First-principles data

crystal  system  theory  remark  result
C diffusion along the coincidence-site-lattice interface between Mo(110) and Ru(0001)  matched at 15:16 surface cells, rotated by 24.7°, Ru strained by 3% and 0.9%  DFT (PBEsol)  the same calculation in r2SCAN missed its lab check; an idealized interface  migration barrier of the interstitial C (along [-111]) 1.82 eV; migration barrier of the interstitial C (along [1-12]) 1.82 eV
C diffusion along the Σ7 (21-30)[0001] symmetric tilt grain boundary in hcp Ru  -  DFT (PBEsol)  the same calculation in r2SCAN missed its lab check  migration barrier of the interstitial C (along [0001]) 0.79 eV; migration barrier of the interstitial C (along [4-510]) 1.94 eV
C diffusion along the coincidence interface of Rh(111) with Ti(0001)  matched at 16:13 surface cells, rotated by 13.9°, Ti strained by 1.6% and 1.6%  DFT (PBEsol)  the same calculation in r2SCAN missed its lab check; an idealized interface; the defect probably lies lower away from the interface  migration barrier of the interstitial C (along [-101]) 0.72 eV; migration barrier of the interstitial C (along [1-21]) 0.72 eV
C diffusion along the Σ11 symmetric tilt grain boundary of fcc Cu with boundary plane (332) and tilt axis [1-10]  -  DFT (PBEsol)  the same calculation in r2SCAN missed its lab check  migration barrier of the interstitial C (along [1-10]) 0.78 eV; migration barrier of the interstitial C (along [11-3]) 1.80 eV
bulk diffusion of C in W  -  RPBE  the same calculation in r2SCAN missed its lab check  migration barrier of the interstitial C 1.48 eV